Simulation summary

According to r2SCAN with hybrid band edges, a-BaO in contact with InAs (remark: a learned potential made the glass; this method failed its lab check) has an electron barrier of 2.774 eV.
At the DD-RSH-CAM level, a Si dopant on an Al site (Si_Al) in InAlSb2 [No. 160] shows a transition level above valence band (+1/0) of 1.06 eV, a transition level below conduction band (+1/0) of 0.17 eV, a transition level above valence band (0/-1) of 1.20 eV and a transition level below conduction band (0/-1) of 0.02 eV.
According to r2SCAN, Ni2PdPtTe6 [No. 146] has a field gradient Vzz (Pd) of 0.18 ×10²¹ V/m², a quadrupole coupling size (Pd) of 2.89 MHz, a highest NQR line (Pd) of 0.866 MHz, a field gradient Vzz (Pt) of 3.30 ×10²¹ V/m² and a field gradient's asymmetry (Pt) of 0.00.
At the HSE06 + spin-orbit coupling level, n-type carriers in MgOs3B4 [No. 63] shows a Seebeck coefficient at 900 K (doping 1e+18 per cm³) of -2 μV/K, a Seebeck coefficient at 900 K (doping 1e+19 per cm³) of -2 μV/K and a Seebeck coefficient at 900 K (doping 1e+20 per cm³) of -2 μV/K.
At the r2SCAN level, Y3Ir2Ge2 [No. 57] shows a field gradient Vzz (Ir) of 29.1 ×10²¹ V/m², a field gradient's asymmetry (Ir) of 0.18, a quadrupole coupling size (Ir) of 573 MHz and a highest NQR line (Ir) of 288 MHz.
At the r2SCAN with HSE06 band edges level, V on Zr's site in Ca2Zr3O8 [C2/m] (site 4h at 0 0.26 0.5) shows a zero phonon line (hole capture at charge 0) of 2.88 eV, a relaxation energy (hole capture at charge 0) of 1.10 eV, a mean phonon energy (hole capture at charge 0) of 68 meV, a lower bound on the Huang Rhys factor (hole capture at charge 0) of 16.1, a classical barrier to nonradiative capture (hole capture at charge 0) of 0.72 eV and an emission peak if radiative (hole capture at charge 0) of 1.78 eV.
According to r2SCAN + spin-orbit coupling, FePd4CuGa2 [No. 123] has an orbital moments (spins along c, Fe) of 0.045 μB and an orbital moments (spins along a, Fe) of 0.052 μB.
According to r2SCAN + spin-orbit coupling, ScCoBC [P4/nmm] has a magnetic anisotropy constant of 0.20 MJ/m³ and a magnetic anisotropy energy of 0.053 meV per magnetic atom.
According to r2SCAN+rVV10, PuSb [No. 123] has a nearest neighbours (Pu–Pu) of 3.21 Å and a nearest neighbours (Sb–Sb) of 3.21 Å.
At the r2SCAN level, Mg6AuGa2 [P-62m] shows a field gradient Vzz (Au) of 15.7 ×10²¹ V/m², a field gradient's asymmetry (Au) of 0.00, a quadrupole coupling size (Au) of 207 MHz and a highest NQR line (Au) of 104 MHz.
According to HSE06 + spin-orbit coupling, the junction between AlPSb (18.75% Sb) and InAlP (56.25% In), coherently strained to (001)-oriented Al0.625Ga0.375As (remark: the electron barrier from the first layer into the second and hole barrier from the first layer into the second missed their lab checks) has an electron barrier from the first layer into the second of 0.346 eV.
According to r2SCAN+rVV10, BaPtBi [P-6m2] has a field gradient Vzz (Pt) of 20.6 ×10²¹ V/m² and a field gradient's asymmetry (Pt) of 0.00.
At the r2SCAN+rVV10 level, HgPtBr5 [C2/c] shows a field gradient Vzz (Hg) of 22.0 ×10²¹ V/m², a field gradient's asymmetry (Hg) of 0.54, a quadrupole coupling size (Hg) of 206 MHz and a highest NQR line (Hg) of 108 MHz.
According to HSE06, an O dopant on an As site (O_As) in MgCdGe2As4 [No. 82] has a transition level above valence band (+1/0) of 0.45 eV, a transition level below conduction band (+1/0) of 0.66 eV, a transition level above valence band (0/-1) of 0.57 eV and a transition level below conduction band (0/-1) of 0.54 eV.
According to r2SCAN, SrMg2Au4 [No. 139] has a field gradient Vzz (Au) of 15.5 ×10²¹ V/m², a field gradient's asymmetry (Au) of 0.70, a quadrupole coupling size (Au) of 205 MHz and a highest NQR line (Au) of 110 MHz.
At the r2SCAN level, TaCo2Au [P4/mmm] (remark: The state that began with all its spins parallel has lost its moments, and lies 74 meV per spin above this order in r2SCAN, which is far less than parallel spins do in the model. So its spins don't follow the model, and none of these values can be relied on) shows a slowest magnon speed of 99 km/s.
At the r2SCAN+rVV10 level, Ag2HgCl4 [No. 82] shows a field gradient Vzz (Hg) of 20.8 ×10²¹ V/m², a field gradient's asymmetry (Hg) of 0.00, a quadrupole coupling size (Hg) of 195 MHz and a highest NQR line (Hg) of 97.4 MHz.
According to r2SCAN + spin-orbit coupling, Y2Co3Al [No. 166] has an orbital moments (spins along c, Y) of -0.005 μB and an orbital moments (spins along a, Y) of -0.015 μB.
At the r2SCAN + spin-orbit coupling level, Sr3In4Pb [No. 63] (remark: The undoped crystal's own electrons and holes change the coefficient by 10 μV/K or more up to 10²⁰ per cm³ at 300 K, up to 10²¹ at 600 K and up to 10²¹ at 900 K, and the second set's often at heavier doping and lower temperature too. Those values hang on the overlap, and on giving electrons and holes the same relaxation time. r2SCAN can close a real gap. HSE06 gives these bands no gap) shows a undoped Seebeck coefficient (300 K) of 1 μV/K, a undoped Seebeck coefficient (600 K) of 2 μV/K and a undoped Seebeck coefficient (900 K) of 3 μV/K.
At the r2SCAN + spin-orbit coupling level, Ruddlesden–Popper Sr2FeO3F shows a magnetic anisotropy constant of -0.22 MJ/m³ and a magnetic anisotropy energy of -0.13 meV per magnetic atom.
At the r2SCAN+rVV10 shifted to the HSE06 gap level, MoO2Br2 [No. 25] shows a direct absorption at 589 nm of 21 per μm.
At the DD-RSH-CAM level, O vacancy in Bi6Ti3TeO18 [P1] (site 1a at 0.39 0.04 0.91) (remark: further charges may be stable) shows a transition level above valence band (+2/0) of 3.58 eV and a transition level below conduction band (+2/0) of 0.82 eV.
According to r2SCAN with HSE06 band edges, V3Ir on InAlAs2(110) (remark: this method failed its lab check) has an electron barrier of 0.67 eV and a hole barrier of 0.69 eV.
At the r2SCAN level, the 197Au nuclear gamma resonance (NGR) spectrum of La2AgAu [No. 31] shows a quadrupole splitting (Au) of -1.74 mm/s, a field gradient Vzz (Au) of -15.4 ×10²¹ V/m² and a field gradient's asymmetry (Au) of 0.66.